First-principles data

According to DFT-r2SCAN, Cr2In [I4/mmm] has a density of states within about 0.2 eV of the Fermi level of 0.783 states/eV per atom and a mean Fermi velocity of 3.379 10⁵ m/s.